non-crystalline InGaZnO4, O atom (bonded to 2 In and 2 Zn; 3.72 Å from the defect) at an O vacancy holding one H (charge -1; as H on metal; the missing O was bonded to 2 Ga and 2 Zn; nearest metals Zn at 2.0 Å, Ga at 2.0 Å, Zn at 2.0 Å, Ga at 2.4 Å and Zn at 3.3 Å) by LAK on r2SCAN geometries (remark: such values missed their lab check; a learned potential made the glass; metals trap two of the electrons, and in HSE06 such forms are almost never as stable as charge +1) → ¹⁷O quadrupolar coupling constant C_Q -1.78 MHz